Computed values

DFT-PBEsol gives monoclinic Ca2 N2 S1 (C2/c) a density of states within about 0.2 eV of the Fermi energy of 0.499 states/eV per atom.
DFT-PBEsol gives the tetragonal Ag1 Au1 Cu1 Pd1(110) surface (P4mm) (8.1 Å thick film) (remark: doubtful) a density of states within about 0.2 eV of the Fermi energy of 0.411 states/eV per atom.
OFR2 predicts that monoclinic C3 Sc2 W2 (C2/m) has a density of states within about 0.2 eV of the Fermi energy of 0.327 states/eV per atom.
DFT-PBEsol gives the (010) surface of Zr4Co (Ibam) (6.3 Å film) a density of states within about 0.2 eV of the Fermi energy of 1.607 states/eV per atom.
DFT-r2SCAN gives the monoclinic C5 Nb2 Ti3(100) surface (C2/m) (4.4 Å thick film) a density of states within about 0.2 eV of the Fermi energy of 0.577 states/eV per atom.
DFT-PBEsol predicts that the tetragonal Mg3 Ni4 Sc1(110) surface (P4/mmm) (8.7 Å thick film) has a density of states within about 0.2 eV of the Fermi energy of 0.498 states/eV per atom.
DFT-r2SCAN gives the hexagonal Nb1 V2(10-10) surface (P6₃/mmc) (13.1 Å thick film) a density of states within about 0.2 eV of the Fermi energy of 1.012 states/eV per atom.
HSE12s gives a (001) thin film of Pd4 Pt1 Rh1 (roughly 13 angstroms thick, using the ordered phase's crystallographic axes, outermost palladium atoms replaced by silver) a density of states within about 0.2 eV of the Fermi energy of 0.407 states/eV per atom, a spin polarization ratio near the Fermi energy of -54.69 % and a maximum site-projected spin moment of 1.796 Bohr magnetons.